First-principles data

[r2SCAN+rVV10] orthorhombic CsCaI3 (010) in Pnma, No. 62, top layer half a layer of CsI, then I: outward shift δz of outer Cs atoms with respect to mid-slab = -0.25 Å, outward shift δz of outer I atoms with respect to mid-slab = 0.10 Å